DFT results

Within GGA-PBEsol, Pb₂SnSTe₂(112̄0) surface (P3̄m1, No. 164) (6.6 Å slab) is found to have a workfunction of 4.24 eV.

Within rVV10, AsOF (P21) is found to have a lattice constant a of 4.000 Å, a cell parameter along the b axis of 4.503 Å and a c of 5.541 Å.